Formula; Case; Theory; Remark; Result
ordered In0.5Ga0.5As; primary Ga recoil, single 13.1 eV PKA trajectory in CuAu-ordered zinc blende, 144-atom cell, T = 0 K, struck atom bonded to 4 As, kicked about 3° off [111] and 5° from the nearest bond, line passing 0.2 Å from the As atom 2.5 Å ahead; r2SCAN molecular dynamics; -; "PKA displacement at t = 6.78 fs 0.40 angstrom; PKA displacement at t = 8.73 fs 0.51 angstrom; PKA displacement at t = 12.93 fs 0.73 angstrom; PKA displacement at t = 18.32 fs 0.93 angstrom; PKA displacement at t = 27.07 fs 1.02 angstrom; PKA displacement at t = 38.35 fs 0.96 angstrom"
boron nitride; primary N recoil, hexagonal BN structure, bonded to 3 B, 192-atom cell at 0 K, at r2SCAN+rVV10's lattice, kicked about 3° off [11-20], 33° from pointing at a bonded neighbour, on a line that passes 0.1 Å from the N atom 2.5 Å ahead, one trajectory after a recoil of 32.6 eV; r2SCAN molecular dynamics; -; "PKA displacement at t = 26.96 fs 2.24 angstrom; PKA displacement at t = 39.43 fs 2.66 angstrom; PKA displacement at t = 58.53 fs 2.75 angstrom; PKA displacement at t = 87.07 fs 2.52 angstrom; PKA displacement at t = 130.94 fs 2.75 angstrom; PKA displacement at t = 195.63 fs 2.82 angstrom"
IGZO; primary O recoil, layered, ordered Ga/Zn sites, lattice constants b < a < c, 3 In + 1 Zn neighbours, 182 atoms, T = 0 K, PKA direction ≈3° from [-100], 30° from the nearest bond direction, impact parameter 1.1 Å on the In atom 1.9 Å along the path, single run with E_PKA = 17.2 eV; r2SCAN molecular dynamics; may be off, as a trajectory didn't conserve energy well; "PKA displacement at t = 3.12 fs 0.44 angstrom; PKA displacement at t = 3.91 fs 0.55 angstrom; PKA displacement at t = 5.5 fs 0.75 angstrom; PKA displacement at t = 9.03 fs 1.07 angstrom; PKA displacement at t = 12.33 fs 1.29 angstrom; PKA displacement at t = 18.9 fs 1.72 angstrom"
hafnium oxide; primary O recoil, baddeleyite structure, monoclinic, a < b < c, β = 99°, Hf coordination 3, 192 atoms at 0 K, recoil vector about 3° from [-100], angle to nearest bond 59°, passing the Hf atom 3.4 Å ahead at a distance of 1.0 Å, individual MD run with 42.8 eV given to the struck atom; r2SCAN molecular dynamics; the pseudopotentials are a few % off in the closest collision; "PKA displacement at t = 27.47 fs 2.20 angstrom; PKA displacement at t = 42.22 fs 2.34 angstrom; PKA displacement at t = 62.42 fs 2.86 angstrom; PKA displacement at t = 94.09 fs 2.26 angstrom; PKA displacement at t = 139.49 fs 1.28 angstrom; PKA displacement at t = 207.73 fs 1.90 angstrom"